First-principles data

crystal & system & method & remark & solute segregation energy, referenced to a substitutional site in bulk Mo (negative values favour segregation) [eV] \\
\hline
Si at the Σ13 (510) symmetric tilt grain boundary about [001] in bcc Mo & replacing Mo at the most compressed boundary site, coverage of one solute atom per 0.76 nm² & DFT-r2SCAN & this method missed its lab check & -0.67 \\